formula & space group & system & method & remark & result \\
\hline
an adatom of Se on the Se face on free-standing monolayer WSSe (Janus 2H) & - & - & r2SCAN+rVV10 & - & thermodynamically stable charge state with the Fermi level at mid-gap 0.00 e \\
gas-phase reaction CuCl(NCMe) → CuCl + MeCN & - & NCMe: acetonitrile & a collision-limit estimate on CCSD(T)//PBE0-D3(BJ) & not checked against measurements & upper limit of log10 k∞ (k∞ in s⁻¹) at 200 °C -3.0; upper limit of log10 k∞ (k∞ in s⁻¹) at 300 °C 0.6; upper limit of log10 k∞ (k∞ in s⁻¹) at 400 °C 3.1 \\
bare molybdenum(110) & - & reaction [C4H9S]* + HfCl4 → Cl* + [C4H9S]HfCl3 at a full inhibitor layer of butanethiol (bound by BuSH → C4H9S* + ½ H2; 5.9 per nm²), slab cell with a surface area of 1.54 nm² & optB88-vdW//r2SCAN+rVV10 & not checked against measurements & ΔE_r for non-interacting reactants going to non-interacting products 2.59 eV \\
4H-carborundum & - & pair made of fluorine replacing carbon and boron replacing carbon, 4H polytype, charge +2, Cs symmetry, local vibrational mode: the 2nd highest of 2, in a phonon gap & DFT-r2SCAN & its lab check passed, but had no case like this & harmonic vibrational frequency shift on substituting ¹⁰B for the defect's ¹¹B 5.6 cm-1 \\
tungsten interstitial in amorphous Ni50Ta50 & - & largest-void insertion with ionic relaxation, mean of the per-site values & RPBE on r2SCAN geometries & the same calculation in r2SCAN missed its lab check; a learned potential made the glass; single hops understate the barrier to diffusion & minimum single-hop barrier 1.35 eV \\
C2 adsorbed on Si-terminated C49-TiSi2(021) (axes a < c < b) & - & - & rev-vdW-DF2 & - & q_Bader(ads) -2.83 e; Δφ on adsorption at 1.36 nm² per adsorbate 0.06 eV; highest harmonic wavenumber of the adsorbate 1074 cm-1 \\
bare Al(111) following sulfur adsorption, 3.6 × 10¹⁴ cm⁻² S added & - & A = 0.83 nm² per surface cell & r2SCAN+rVV10 & - & avg. Bader charge of S(ads) (fcc hollow, bound to 3 Al) -1.65 e; average S-Al bond length for added S at an fcc hollow site bonded to 3 Al 2.327 Å \\
interstitial Cu at the Σ13 (510)[001] symmetric tilt grain boundary in diamond-cubic Si & - & most stable interstitial site, charge 0, one solute atom per 1.51 nm² & DFT-r2SCAN & not checked against measurements & energy change on moving the solute from an interstitial site in bulk Si to the segregation site -0.53 eV \\
vitreous Si3N4 & - & one Ne atom, min.-energy site, 1 cell, d(center–nearest atom) = 2.35 Å in pristine glass, min. contact d(Ne···N) = 2.45 Å & r2SCAN on r2SCAN+rVV10 geometries & not checked against measurements; a learned potential made the glass & solution energy E_sol (gas-phase reference, negative = bound) 0.68 eV \\
gas-phase reaction Mn(MeCp)(CO)3 + HF → MnF(CO)3 + MeCpH & - & - & CCSD(T)//PBE0-D3(BJ) & not checked against measurements; a large T1 diagnostic & enthalpy change of the reaction at 298 K 213.9 kJ mol⁻¹ \\
shorted capacitor with tetragonal (P42/nmc) HfO2(100) meeting the terminal Ti plane of TiN(111) at both interfaces & - & 8 cation planes thick, clamped to the polar phase's lattice, pseudocubic indices, fourfold axis in the plane along the polar phase's long axis, rock-salt TiN strained to fit the film, abrupt single-domain model, at the narrower of its two interfaces & r2SCAN+rVV10 & not checked against measurements & areal density of O(film)–Ti(electrode) contacts 22.9 per nm²; d_min(O_film–Ti_electrode) 2.09 Å; ⟨d⟩ of O(film)–Ti(electrode) contacts 2.17 Å; areal density of Hf(film)–Ti(electrode) contacts 25.5 per nm²; d_min(Hf_film–Ti_electrode) 2.81 Å; ⟨d⟩ of Hf(film)–Ti(electrode) contacts 3.33 Å \\
Σ15 (5-12)[11-2] symmetric tilt grain boundary in CsCl-type IrAl & - & - & PBEsol + Landauer transport & the same calculation in r2SCAN missed its lab check on pure metals' clean boundaries & RA 5.66 fΩ m²; mean electron reflection probability 65.1 %; Landauer G/A 0.1152 ×10¹⁵ S/m² \\
gas-phase oxidative addition WCp2 + SiH4 → WH(SiH3)Cp2 & - & - & ωB97X-D3(BJ) & - & Hirshfeld charge of the tungsten atom in the product 0.15 e \\
bare ruthenium(0001) & - & reaction HfCp(NMe2)3 → C11H22HfN3* + H* (by C-H scission; HfCp(NMe2)3 = (cyclopentadienyl)tris(dimethylamido)hafnium) at a full inhibitor layer of 1,3-dimethylimidazol-2-ylidene (bound by IMe → C5H7N2* + ½ H2; 3.8 per nm²), less one molecule per cell,, at a gas pressure of 10 Pa, in a 1.57 nm² simulation cell & transition-state theory on optB88-vdW//r2SCAN+rVV10 & not checked against measurements; with estimated vibrations & Arrhenius activation energy at 250 °C, relative to the adsorbed state 1.41 eV; log10 of the rate constant from the adsorbed state in s⁻¹ at 250 °C -5.2; log10 of the reaction probability per impingement at T = 250 °C -12.8 \\
C replacing O in the TiN(001)/m-ZrO2(010)/TiN(001) stack with 5.5 additional O per square nanometre & - & interface 1, m-ZrO2 side, 10.0 Å from the electrode's surface plane, site bonded to 3 Zr, 9.2×10¹³ /cm² & LAK & one site in one model; a lone defect's would differ; not checked against measurements & ΔE_f at the electrode Fermi energy (reference states: graphite, O2 molecule) 9.05 eV \\
gas-phase ion-pair formation e⁻ + dmamp → (CH3)2NCH2C(O)CH3⁺ + CH3⁻ + e⁻ & - & parent molecule: 1-dimethylamino-2-methyl-2-propoxyl radical & PBE0-D3(BJ)//ωB97X-D3(BJ) & not checked against measurements & thermochemical threshold at 0 K 7.84 eV \\
Pb2ZrTiO6 (lead zirconate titanate 50/50) & R3m, No. 160 & copper replacing lead, at the 3a Wyckoff position with 9 O nearest neighbours, average distance 2.77 Å & G0W0 from r2SCAN + r2SCAN relaxation energies & a charge may not be stable; less sure for a partly filled d or f shell; the host's gap is unsure; not converged with the cell's size; not checked against measurements & acceptor level (0/-) above E_v 2.53 eV \\
wurtzite ZnO & P63mc & Ta on Zn's site, charge +3, no free-carrier scattering, averaged over directions & PBEsol (partly with r2SCAN force constants) + T-matrix and Boltzmann transport & the same calculation in r2SCAN missed its lab check on dopants that give free carriers; the defect's scattering is probably a little low & defect concentration for a 10% reduction in lattice thermal conductivity at room temperature 4.2e+18 cm^-3; defect concentration for a 50% reduction in lattice thermal conductivity at room temperature 6.3e+19 cm^-3 \\
O migration at Rh(111) (toward the bulk) & - & 6 O adatoms per cell (10.6 per nm²), the least tightly bound one going from its lowest-energy adsorbed state to its lowest-energy absorbed state up to 2.15 Å deep, the rest staying on the surface & r2SCAN+rVV10 + harmonic transition-state theory on rescaled rev-vdW-DF2 geometries and vibrations & not checked against measurements; the slab may have a lower magnetic state; the saddle leads to a state with a displaced host atom & decimal logarithm of the rate constant k in reciprocal seconds at 200 °C -10.2; decimal logarithm of the rate constant k in reciprocal seconds at 300 °C -6.1; decimal logarithm of the rate constant k in reciprocal seconds at 400 °C -3.3 \\
BaTiO3 with the perovskite structure & - & (001) film clamped to the lattice of SrMoO3, space group Cm, pseudocubic axes a ≤ b & r2SCAN+rVV10 & not checked against measurements; the cell is polar, so this may be a frozen ferroelectric's response & point-charge polarization with formal ionic charges 23.3 μC/cm² \\
the asymmetric 61.9° grain boundary (1 -5 5)/(-7 -1 1) (Σ17) in L12 Ni3Si & - & - & PBEsol + Landauer transport & the same calculation in r2SCAN missed its lab check on pure metals' clean boundaries; a form of nearly equal energy has another resistance & RA 13.0 fΩ m²; mean electron reflectivity seen from the (1 -5 5) grain 79.2 %; mean electron reflectivity seen from the (-7 -1 1) grain 77.5 %; Landauer G/A 0.06031 ×10¹⁵ S/m² \\
reaction WOBr3(g) + e⁻ → WOBr2⁻(g) + Br(g) & - & - & r2SCAN-D4//ωB97X-D3(BJ) & not checked against measurements & thermochemical threshold at 0 K 1.50 eV \\
Al,Ta-codoped polar orthorhombic HfO2 (Pca2₁) with 6.25% Al and 6.25% Ta on the cation sites & - & (001)-oriented film at -2% biaxial strain, single Hf28Al2Ta2O64 special quasirandom structure & DFT-PBEsol & not checked against measurements & unit-cell parameter a 5.125 Å; lattice parameter b 4.881 Å; lattice parameter c 5.086 Å \\
amorphous 1:1:2 indium-gallium-zinc oxide & - & O atom (neighbours Ga at 1.89 Å (which has 4 O), Zn at 1.97 Å (4 O), Zn at 2.01 Å (4 O), Zn at 2.04 Å (4 O); 2.21 Å from the defect) at an O vacancy (charge +2; the missing O was bonded to 2 Ga and 1 Zn; nearest metals Ga at 1.7 Å, Zn at 1.9 Å, Ga at 1.9 Å, Zn at 3.3 Å and In at 3.3 Å), smeared by 1 eV, energy axis anchored to the peak position measured for ZnO & r2SCAN with half a core hole & such values missed their lab check; a learned potential made the glass; the structure isn't a minimum in HSE06; includes a lasting rearrangement of the glass & O K-edge XANES onset energy at σ = 0.25 Mb 532.64 eV; E_centroid (O K-edge XAS, 528–548 eV) 538.95 eV; position of the 1st of 3 absorption peaks at the O K edge 535.8 eV; E_peak (O K-edge XAS, 2nd of 3 peaks) 537.7 eV; E_peak (O K-edge absorption, peak 3 of 3) 545.8 eV \\